First-principles data

- HgSn3Te3Se (Amm2): GGA-PBEsol enthalpy of formation -0.3 eV atom⁻¹